## ordered InP0.25As0.5Sb0.25 (P-42m), neutral antimony on the phosphorus site (Sb_P), 32-atom cell, from the pure elements
HSE06 hybrid DFT results
remark: doubtful: it includes the strain energy of another functional's geometry
energy of formation: 0.14 eV

## MgZr9In2 (P4/mmm), neutral N interstitial, 24-atom cell, from the pure elements
AM05 results
remark: doubtful: it includes the strain energy of another functional's geometry
energy of formation: -3.39 eV

## YAu8Al4 (P-1), neutral gold on the aluminum site (Au_Al), 26-atom cell, from the pure elements
MACE-MPA-0 (machine-learned potential) results
energy of formation: 0.77 eV

## Ni6AlTe2 (Cm), neutral native tellurium interstitial (Te_i), 36-atom cell, from the pure elements
DFT-LDA results
remark: doubtful: it includes the strain energy of another functional's geometry
energy of formation: 2.14 eV

## AuAg (P-3m1), neutral silver vacancy defect (Vac_Ag), 36-atom cell, Au-rich
PET-MAD-S 1.6 (machine-learned potential) results
energy of formation: 0.78 eV

## Sr3Cu2Sn7 (P2/m), neutral copper vacancy defect (Vac_Cu), 24-atom cell, from the pure elements
optB88-vdW results
remark: doubtful: it includes the strain energy of another functional's geometry
energy of formation: -0.07 eV

## ordered HfSSe0.6Te0.4 (Cm), neutral tellurium on the selenium site (Te_Se) (site 3 of 3), 30-atom cell, from the pure elements
rVV10 results
energy of formation: 0.84 eV

## Ba2Mg4Sn3Sb (P-4m2), neutral antimony vacancy defect (Vac_Sb), 40-atom cell, from the pure elements
r²SCAN+SOC results
remark: doubtful: it includes the strain energy of another functional's geometry
energy of formation: 1.55 eV